Computed values

rhombohedral Al4P2AsSb in R3m, no. 160
functional: GGA-PBE
remark: without LO-TO splitting
highest-frequency Γ mode without LO–TO splitting: 435 cm-1

cubic BiFeSrBaO6 in F-43m, no. 216
functional: vdW-DF-cx
remark: not the ground state
highest spin magnetic moment among all atomic sites: 2.443 μB

hexagonal Sc2MgC2 in P-6m2, no. 187
functional: GGA-PBE
remark: doubtful: the gap is so narrow that the bands may be crossed or inverted
calculated band gap: 0.08 eV

rhombohedral ZnMg6S7 in R-3m, no. 166
functional: r2SCAN+D3(BJ)-ATM
electron band mass: 0.44 m0

orthorhombic MoZrP2 in Imm2, no. 44
functional: PBE+rVV10L
atomic volume: 16.3 Å3/atom

Ruddlesden-Popper MnSr2O4
functional: SCAN
highest spin magnetic moment among all atomic sites: 2.648 μB
experiment: ordered moment = 2.42 μB (K2NiF4 type, for Mn, along c, neutron diffraction)

rhombohedral Ge3Si3N8 in R3, no. 146
functional: PBE+D3
formation energy: -0.54 eV per atom

orthorhombic HfZrSiGe in Pmm2, no. 25
functional: LDA
formation energy: -0.60 eV per atom

monoclinic HfCl4 in P2/c, no. 13, -0.5% uniaxial strain parallel to [001]
functional: PBE+D3(BJ)
electron band mass: 2.59 m0

Pb4Zr2Sb2O13 in Imm2, -1.2% uniaxial strain along [100]
functional: rSCAN
remark: doubtful
reciprocal of the direction-averaged inverse hole effective mass: 0.961 m0

hexagonal NbGaC2 in P63mc, no. 186
functional: GGA-PBEsol
minimum optical phonon frequency ω_min at the Γ point (imaginary modes negative): 81.09 cm-1

hexagonal Sn3Hf4 in P6/mmm, no. 191
functional: GGA-PBEsol
formation energy: -0.13 eV per atom

tetragonal MgKAs in P4/nmm, no. 129, -1.5% equibiaxial strain in (100)
functional: PW91
minimum optical phonon frequency ω_min at the Γ point (imaginary modes negative): 96.85 cm-1

monoclinic Mo2W2SSe7 in Pm, no. 6, +1.5% equibiaxial strain in (001)
functional: LDA
calculated band gap: 0.80 eV

BaCuFeAs2 in F222
functional: GGA-PBE
formation energy: -0.55 eV per atom

YSc2AlN4 in P2/m
functional: r²SCAN
Debye temperature from elastic wave velocities: 786.3 K

BaSrTi2O6 in Pm, -1.6% biaxial strain in the (100) plane
functional: GGA-PBEsol
remark: doubtful
reciprocal of the direction-averaged inverse hole effective mass: 1.148 m0

cubic AlCu in Pm-3m, no. 221, in the unit cell of NiAl
functional: r²SCAN
D(E) averaged from about 0.2 eV below to about 0.2 eV above EF: 0.252 states/eV per atom
mean carrier speed at the Fermi energy: 9.067 10⁵ m/s

Hf5Nb3C8 in P4/mmm, P4/mmm order with 17% unlike pairs
functional: GGA-PBEsol
D(E) averaged from about 0.4 eV below to about 0.4 eV above EF: 0.248 states/eV per atom

rhombohedral CdPbSeTe in R3m, no. 160, +0.8% uniaxial strain parallel to [0001]
functional: r²SCAN
atomic volume: 28.7 Å3/atom

Ta3TiB4 in Pm-3m
functional: PBE+rVV10L
remark: doubtful: it includes the strain energy of another functional's geometry
formation energy: -0.62 eV per atom

tetragonal Hf2CaBaO6 in P4/mmm, no. 123
functional: GGA-PBE
remark: doubtful
reciprocal of the direction-averaged inverse hole effective mass: 1.292 m0

rhombohedral ZnScInO4 in R3m, no. 160, +0.8% equibiaxial strain in (11-20)
functional: GGA-PBEsol
reciprocal of the direction-averaged inverse hole effective mass: 1.844 m0
strain energy Es: 0.964 meV atom⁻¹
half-trace of the in-plane stress tensor (compression negative): 1.674 GPa

rhombohedral PtCo3Si4 in R3, no. 146, at 4 gigapascals
functional: r²SCAN
calculated band gap: 0.00 eV